Calculated properties

At the r2SCAN+rVV10 level, Mg2N (P63mc) shows a barrier height for layer gliding of 1.14 meV Å⁻² and an energy barrier for interlayer sliding at the more resistant gap if two exist of 1.14 meV Å⁻².